{"compound": "CaNi₂AgZn₂", "space_group": "P-3m1", "method": "vdW-DF2", "remark": "without LO-TO splitting", "ω_max(Γ) [cm⁻¹]": 185}
{"compound": "MgZn₅S₃Se₃", "space_group": "P3m1", "system": "+2.4% (0001) biaxial strain", "method": "DFT-PBEsol", "remark": "without LO-TO splitting", "ω_max(Γ) [cm⁻¹]": 345}
{"compound": "dhcp Pd", "system": "under uniaxial strain of +1.6% in the [11-20] direction", "method": "MEAM (force field)", "remark": "without LO-TO splitting", "ω_max(Γ) [cm⁻¹]": 195}
{"compound": "Au4Si", "space_group": "I-42m", "system": "-4.5% uniaxial strain along [110]", "method": "PET-OMat-S (machine-learned potential)", "remark": "without LO-TO splitting", "ω_max(Γ) [cm⁻¹]": 300}
{"compound": "ZrTiSe₄", "space_group": "P2/m", "system": "+3% (100) biaxial strain", "method": "HSE06+D3(BJ)", "remark": "without LO-TO splitting", "ω_max(Γ) [cm⁻¹]": 290}
{"compound": "K₂GeBr₄", "space_group": "C2/m", "method": "DFT-PBEsol", "remark": "without LO-TO splitting", "ω_max(Γ) [cm⁻¹]": 155}
{"compound": "FeNi₅", "space_group": "P-62m", "method": "DFT-r2SCAN", "remark": "without LO-TO splitting", "ω_max(Γ) [cm⁻¹]": 293}
{"compound": "InGa₆Sb₇", "space_group": "I-4m2", "method": "DFT-r2SCAN", "remark": "without LO-TO splitting", "ω_max(Γ) [cm⁻¹]": 226}
{"compound": "Cd₂SeTe", "space_group": "P3m1", "method": "GAM", "remark": "without LO-TO splitting", "ω_max(Γ) [cm⁻¹]": 170}
{"compound": "Rb2H2Se", "space_group": "C2/c", "method": "SevenNet-l3i5+D3(BJ) (machine-learned potential)", "remark": "without LO-TO splitting", "ω_max(Γ) [cm⁻¹]": 4314}
{"compound": "AlInGa₂N₂As₂", "space_group": "Pm", "system": "(001)-plane biaxial strain: +4.5%, cell clamped out of plane", "method": "DFT-PBEsol", "remark": "without LO-TO splitting", "ω_max(Γ) [cm⁻¹]": 516}
{"compound": "CGeSi₆", "space_group": "Cm", "method": "MACE-MPA-0 (machine-learned potential)", "remark": "without LO-TO splitting", "ω_max(Γ) [cm⁻¹]": 534}